Task: estimate the r2SCAN result for a Zn atom (neighbours O at 1.87, 1.91 and 1.92 Å; H at 1.76 Å; nearest metal Zn at 2.81 Å; 1.76 Å from the defect) at interstitial H (charge 0; as H on metal; nearest metals Zn at 1.7 Å, Zn at 1.8 Å, Ga at 2.6 Å, Ga at 3.3 Å and Zn at 3.3 Å) in low-density amorphous InGaZnO4 (5.53 g/cm³) (remark: a learned potential made the glass; the isotropic part lacks core polarization; this form is never the stable one in HSE06).
Answer: ⁶⁷Zn Fermi contact coupling constant -35.5 MHz, principal value of A(⁶⁷Zn) with the smallest magnitude -20.9 MHz, ⁶⁷Zn hyperfine tensor eigenvalue of second-largest magnitude -36.4 MHz and ⁶⁷Zn hyperfine tensor eigenvalue of greatest magnitude -49.2 MHz